Calculations on rhombohedral arsenic(III) selenide in R-3m, #166 with r2SCAN+rVV10 yield a computed EP at the smallest direct gap of 0.55 eV.
Calculations on PdBe12 in I4/mmm (compare: mixture) with DFT (PBEsol) yield an Eg (PBEsol) of 0.00 eV.